Computed values

r2SCAN+U predicts that orthorhombic BiCr2WO8 (No. 65) (remark: has imaginary modes; may be too low, without LO-TO splitting) has an ω_max of 850 cm-1.